DFT-LDA predicts that a two-dimensional crystal of rhombohedral CaS2O6 (#146) (1 monolayer) has an electron affinity χ of 2.5 eV.